SrPu(BO3)2 (R-3) / r²SCAN / electron effective mass: 45.00 m_e
HoYGeI2 (P3m1, No. 156) / r²SCAN+rVV10 / electron effective mass: 0.33 m_e
Ag2ZrBr6 (R-3, No. 148) / r²SCAN+rVV10 / electron effective mass: 1.70 m_e
Sr2TeSe (R-3m, No. 166) / r²SCAN+rVV10 / electron effective mass: 0.38 m_e
TlTbP2Se6 (P2_1, No. 4) / r²SCAN+rVV10 / electron effective mass: 1.40 m_e
NaOs(PO4)2 (C2/m, No. 12) / r²SCAN / electron effective mass: 11.00 m_e
RbCaBiI6 (P312, No. 149) / r²SCAN+rVV10 / electron effective mass: 1.10 m_e
Ag2SiSe3 (Cmc2_1, No. 36) / r²SCAN+rVV10 / electron effective mass: 0.16 m_e
Fe2Ge3 (P-4c2, No. 116) / r²SCAN / electron effective mass: 0.78 m_e
NaTl2GaF6 (Fm-3m, No. 225) / r²SCAN / electron effective mass: 0.51 m_e
C6H13O3P (P2_1/m, No. 11) / r²SCAN+rVV10 / electron effective mass: 0.86 m_e
Na2LiCrF6 (P2_1/c, No. 14) / r²SCAN+U / electron effective mass: 14.00 m_e
Ba3CeS7 (Imm2, No. 44) / r²SCAN+rVV10 / electron effective mass: 34.00 m_e
Ba3SrSb2O9 (P-1, No. 2) / r²SCAN / electron effective mass: 0.45 m_e
CsErGeSe3 (P21/m) / r²SCAN+rVV10 / electron effective mass: 0.44 m_e
Sr4SiP4 (P-43n, No. 218) / r²SCAN+rVV10 / electron effective mass: 1.10 m_e
Fr2SeBr4 (I4/mmm) / r²SCAN+rVV10 / electron effective mass: 0.78 m_e
K3Na5Cl8 (R-3m, No. 166) / r²SCAN+rVV10 / electron effective mass: 0.43 m_e
ilesite (MnSO4·4H2O) / r²SCAN+U+rVV10 / electron effective mass: 0.51 m_e
Sr2YMn2AlO7 (Ima2, No. 46) / r²SCAN+U / electron effective mass: 0.60 m_e
C11H7NO2 (P-1, No. 2) / r²SCAN+rVV10 / electron effective mass: 9.40 m_e
C12H8N2O4Pd (P2_1/c, No. 14) / r²SCAN+rVV10 / electron effective mass: 2.70 m_e
Li3Cu3MnO8 (R-3m, No. 166) / r²SCAN / electron effective mass: 1.40 m_e
Cu3Fe4(PO4)6 (P-1, No. 2) / r²SCAN+U / electron effective mass: 24.00 m_e
C15H8ClFO2 (P-1, No. 2) / r²SCAN+rVV10 / electron effective mass: 4.80 m_e
Ag3SnP7 (P2_1/m, No. 11) / r²SCAN / electron effective mass: 0.42 m_e
Cs2(HTe)(SeH) (Pm, No. 6) / r²SCAN+rVV10 / electron effective mass: 0.74 m_e
MnGa2Se3S (P1, No. 1) / r²SCAN / electron effective mass: 0.67 m_e
chalcopyrite ZnSiSb2 / r²SCAN+rVV10 / electron effective mass: 0.24 m_e
MgNi2(SeO3)2Cl2 (C2/m, No. 12) / r²SCAN+U / electron effective mass: 17.00 m_e
ZnGa2Te3Se (P1, No. 1) / r²SCAN+rVV10 / electron effective mass: 0.22 m_e
MgNbF6 (C2/m, No. 12) / r²SCAN / electron effective mass: 14.00 m_e